Computed values

MACE-MPA-0 (machine-learned potential) gives La₆CSb₂ [Fm3̄m] a bulk modulus B of 42 GPa. PET-MAD-S 1.6+D3(BJ) (machine-learned potential) predicts that Zn₂Cd₂TeS₃ [Cm] has a bulk modulus B of 59 GPa. DFT (PBEsol) predicts that Y3CuAg2 [P4/mmm] has a bulk modulus B of 76 GPa. r2SCAN meta-GGA predicts that K5RbAu2Br4 [C2] has a bulk modulus B of 15 GPa. r2SCAN meta-GGA gives PdNiMg₂O₆ [R3] a bulk modulus B of 181 GPa. DFT (PBEsol) predicts that Nb₂Zr₃N₅ [C2/m] has a bulk modulus B of 287 GPa. DFT (PBEsol) gives MgPb3S3Se [Cm] a bulk modulus B of 57 GPa. DFT (PBEsol) gives PtIrYSi₂ [P4/nmm] a bulk modulus B of 186 GPa. DFT (PBEsol) predicts that La3Pd3Ge [Imm2] has a bulk modulus B of 77 GPa. PET-OMat-S (machine-learned potential) predicts that Cs2ZnSnTeSe3 [Cm] has a bulk modulus B of 16 GPa. MACE-MPA-0 (machine-learned potential) predicts that Ir₅Zr [P2/m] has a bulk modulus B of 303 GPa. DFT (PBEsol) gives Al₅Ga₃Sb₈ [R3m] a bulk modulus B of 53 GPa.